compound & space group & case & functional & remark & defect formation enthalpy ΔH$_f$ [eV] \\
\hline
monoclinic AlGe$_7$Zr$_4$ & No. 5 & neutral vacant Ge site (Va$_{\mathrm{Ge}}$) (site 3 of 5), 48-atom supercell, referenced to the pure elements & DFT (LDA) & doubtful: it includes the strain energy of another functional's geometry & 1.8 \\
tetragonal BaP$_2$Pd$_4$Sn & No. 123 & neutral vacant Pd site (Va$_{\mathrm{Pd}}$), 32-atom supercell, referenced to the pure elements & PET-OMAD-S (machine-learned potential) & - & 1.3 \\